Crystal	Symmetry	Case	Method	Remark	Result
Pb4SnSTe4	I4/mmm	-	EV93	-	harmonic average of the effective mass of holes over crystal directions 0.121 m₀
orthorhombic Au1 Sr4 Zn3	Pmm2, No. 25	(001) in-plane biaxial strain of -2%	HISS+SOC	-	density of electronic states g(E) within roughly 0.2 eV on either side of the Fermi level 0.641 states/eV per atom
orthorhombic Ca1 Co1 In1	Pnma, No. 62	-	DFT-r2SCAN	-	longest center-to-vertex distance in the Ca coordination polyhedron 3.295 Å
PbLa2Se3	P-3m1	-	DFT-PBEsol	-	cell volume per atom 27.9 A^3/atom
triclinic C₆H₂₂Br₄N₂Sn	P1̄, No. 2	external pressure of 1 GPa	DFT (LDA)	-	calculated minimum direct band gap 3.967 eV
rhombohedral Mn1 Pd1 S2	R3̄m, No. 166	-	PET-OMat-S (machine-learned potential)	-	formation energy per atom -0.46 eV/atom
orthorhombic Al2 La4 Pd1 Pt1	Pmm2, No. 25	-	DFT-r2SCAN	-	D_calc 6.934 g/cm³; mean distance to the closest neighbouring atom 2.797 Å; lattice parameter a 4.400 Å; b lattice parameter 4.738 Å; cell parameter along the c axis 10.47 Å; average distance from the La site to its 7 nearest neighbors 3.275 Å
monoclinic As3 Ga5 N1 P1	Cm, No. 8	external pressure of 6 GPa	DFT-HSE06	-	lattice parameter a 12.42 Å; b lattice parameter 3.751 Å; cell parameter along the c axis 9.172 Å; D_calc 5.566 g/cm³; mean distance to the closest neighbouring atom 2.196 Å; distance from nitrogen to the closest atom in its first coordination shell 1.944 Å
monoclinic Al2 Cs2 S1 Se3	Pm, No. 6	-	DFT-PBEsol	-	Voigt–Reuss–Hill shear modulus 5.37 GPa; VRH Young's modulus 14.19 GPa; median optical transition energy E_med 6.325 eV; Poisson's ratio from the Hill-averaged bulk and shear moduli 0.322; longitudinal acoustic velocity (polycrystalline average) 2.460 km s⁻¹
tetragonal Fe1 Ir1 Nb2	P4/mmm, No. 123	-	PBEsol+DMFT	-	largest long-lived d-shell local moment in the paramagnetic state 0.879 Bohr magnetons; largest instantaneous d-shell magnetic moment 1.966 Bohr magnetons; quasiparticle mass enhancement 1.621
cubic Ag1 B1 N4 Si4	P4̄3m, No. 215	-	BLYP	doubtful: the cell is unstable against strain in DFT	C11 28.95 GPa; C12 28.08 GPa; C44 -11.57 GPa
orthorhombic Mo1 Nb2 Ta1 W12	Fmmm, No. 69	external pressure of 16 GPa	BEEF-vdW	-	density of electronic states g(E) within roughly 0.4 eV on either side of the Fermi level 0.422 states/eV per atom